Formula & System & Functional & Remark & Result \\
\hline
bare (110)-oriented niobium surface & ordered monolayer of the phosphonic acid C12H27O3P (R-PO(OH)2 → RPO3H* + ½ H2, R = dodecyl) & r²SCAN+rVV10 on rev-vdW-DF2 geometries & this kind of calculation missed its lab check & packing density with the lowest energy per molecule among 3.72, 4.34 and 5.21 3.72 molecules/nm² \\
bare (0001)-oriented rhenium surface & ordered monolayer of the thiol C12H26S (R-SH → RS* + ½ H2, R = dodecyl) & BEEF-vdW on rev-vdW-DF2 geometries & this kind of calculation missed its lab check & packing density with the lowest energy per molecule among 3.81, 4.36 and 5.08 3.81 molecules/nm² \\